Within HSE06, W on Ga's site with added H near the interface of amorphous Al2O3 on β-Ga2O3(-201) (7.0 Å into the β-Ga2O3 from interface 1) (remark: one site in one model; shallow levels aren't counted; the passivant doesn't stay bonded at the defect; its depth differs with its charge) is found to have a lowest-formation-energy charge state, E_F at VBM of β-Ga2O3 of 4 e and a stable defect charge with Fermi energy at the conduction band bottom of β-Ga2O3 of 1 e.